First-principles data

Within DFT-r2SCAN, Ag1 Cu1 F8 Hg2 [P-1] is found to have a hole mass 12° off the c-axis of 3.4 m_0, a hole effective mass at 12 degrees from the direction perpendicular to the bc plane of 10 m_0 and an effective mass of holes at 4° to the b-axis of 48 m_0.
Within DFT-r2SCAN, Ir1 Ta2 Ti2 [I4/mmm] is found to have a density of states at the Fermi level with spin-orbit coupling of 0.92 per eV per atom and an E_coh (SOC) of 6.56 eV/atom.
K4W2O6S2·3H2O [C2/c] was studied in DFT-r2SCAN, where its elastic modulus c46 equals 0.5 GPa.
Ca4 Ge1 Ir1 [C2/c] was studied in DFT-r2SCAN, where its magnetization M equals 0.1 Bohr magnetons per atom.
Within DFT-r2SCAN, Cs4AmO5 [I4] is found to have a magnetization M of 0.0 Bohr magnetons per atom.
Within DFT-r2SCAN, Ca3 S8 Sc3 Zn1 [R-3m] is found to have an unscreened plasma energy of the conduction electrons of 2.43 eV, a lowest unscreened intraband plasma energy over electric-field directions of 2.27 eV, a lowest plasmon energy of 0.95 eV, a width of the transparent region above the plasmon frequency of 0.12 eV, a solar absorptance of an opaque sample of 78 % and a VLT (10 nm film) of 89 %.
Within r²SCAN+U, cubic double perovskite La2CoFeO6 is found to have a magnetization M of 0.0 Bohr magnetons per atom.
Within DFT-r2SCAN, Ba4 Ca1 Mg1 [P4/mmm] is found to have a per-atom electron population of the occupied Ba(5p) states of 6.0 and a DOS-weighted average of E − EF over occupied Ba 5p states of -14.61 eV.